amorphous InGaO_x (In/Ga = 3/1), In atom (bonded to 5 O; 3.08 Å from the defect) at interstitial H (charge -1; as a hydroxyl; nearest metals In at 2.5 Å, Ga at 2.7 Å, In at 2.8 Å, In at 2.8 Å and In at 3.1 Å) by r2SCAN meta-GGA (remark: such values missed their lab check, which had only other elements; a learned potential made the glass; metals trap two of the electrons, and in HSE06 such forms are almost never as stable as charge +1; the sign means little, as η is near 1) → quadrupole coupling C_Q of ¹¹⁵In 169 MHz, field-gradient asymmetry η 0.99
amorphous In2O3 (a-In2O3), In atom (bonded to 6 O; 3.02 Å from the defect) at interstitial H (charge -1; as H on metal; nearest metals In at 1.9 Å, In at 2.0 Å, In at 2.8 Å, In at 3.0 Å and In at 3.3 Å) by r2SCAN meta-GGA (remark: such values missed their lab check, which had only other elements; a learned potential made the glass; usually not the lowest form at this charge) → quadrupole coupling C_Q of ¹¹⁵In -265 MHz, field-gradient asymmetry η 0.65